Calculated properties

SrCa3Sn4O12 (space group Pm) by r2SCAN+rVV10 -> formation energy -2.57 eV/atom
Y3N2 (space group R-3m) by r2SCAN+rVV10 -> formation energy -1.60 eV/atom